| Formula | Space group | Case | Theory | Remark | Formation energy [eV] |
|---|---|---|---|---|---|
| Ba$_{3}$As$_{2}$P | P-62m | neutral P vacancy, 36-atom cell, chemical potentials of the pure elements | SevenNet-l3i5+D3(BJ) (machine-learned potential) | - | 1.67 |
| TiSi4C5 | I-4 | neutral Si-on-C antisite (next to 3 Si and 1 Ti), 40-atom cell, from the pure elements | MACE-MPA-0 (machine-learned potential) | - | 2.37 |
| intermetallic Ca$_{2}$Ag$_{3}$AlSn$_{4}$ | P-4m2 | neutral Ag self-interstitial, 30-atom cell, chemical potentials of the pure elements | optB88-vdW | doubtful: it includes the strain energy of another functional's geometry | 1.41 |
| cubic quadruple perovskite Mn$_{7}$CdO$_{12}$ | - | neutral Cd antisite on the Mn site (6-fold site), 40-atom cell, chemical potentials of the pure elements | N12 | doubtful: it includes the strain energy of another functional's geometry | 1.78 |
| titanium iridium germanide Ti$_{4}$Ir$_{7}$Ge$_{6}$ | Im-3m | neutral Ge antisite on the Ir site (6-fold site), 34-atom cell, chemical potentials of the pure elements | HSE06 | doubtful: it includes the strain energy of another functional's geometry | 5.72 |
| calcite-type FeBO$_{3}$ | R-3c | neutral O self-interstitial, 40-atom cell, chemical potentials of the pure elements | LDA | doubtful: it includes the strain energy of another functional's geometry | 2.21 |
| intermetallic La$_{2}$MnIr$_{3}$ | R-3m | neutral La antisite on the Mn site, 24-atom cell, chemical potentials of the pure elements | r2SCAN | - | 1.19 |
| TaCuAl2 | P4/mmm | neutral Al-on-Cu antisite, 32-atom cell, from the pure elements | HSE06 | doubtful: it includes the strain energy of another functional's geometry | 0.17 |